We ran ωB97M-V/SMD//B3LYP-D4 with 12 explicit outer waters on aqueous [Ir(C3H4N2)(OH)(H2O)4]²⁺ (octahedral, singlet, ligand bound by 1 ring N, protonated at ring N; ligand, in any protonation state: imidazole) and found that its total intrinsic atomic orbital charge on the outer waters is 0.53 e.
We ran ωB97M-V/SMD//B3LYP-D4 with 12 explicit outer waters on [WO(H3SiO4)(OH)2(H2O)2] in aqueous solution (octahedral, doublet, ligand bound by 1 O, protonated at O ×3; ligand, in any protonation state: silicate) and found that its total intrinsic atomic orbital charge on the outer waters is 0.22 e.
When aqueous [Cu(C5H7O2)2]⁻ (trigonal planar, singlet, ligand bound by 1 C and 2 carbonyl O; ligand, in any protonation state: acetylacetonate) is calculated with ωB97M-V/SMD//B3LYP-D4 with 12 explicit outer waters, the total intrinsic atomic orbital charge on the outer waters is -0.48 e.
When [AsO3(C2H4NO2)]²⁻ dissolved in water (tetrahedral, singlet, ligand bound by 1 amine N; ligand, in any protonation state: glycinate) is calculated with ωB97M-V/SMD//B3LYP-D4 with 12 explicit outer waters, the total intrinsic atomic orbital charge on the outer waters is -0.66 e.
We ran ωB97M-V/SMD//B3LYP-D4 with 12 explicit outer waters on the aqueous species Bi(C2H8N2)2(H2O)4³⁺ (dodecahedral, singlet, ligand bound by 4 amine N; ligand, in any protonation state: ethylenediamine) and found that its total intrinsic atomic orbital charge on the outer waters is 0.39 e.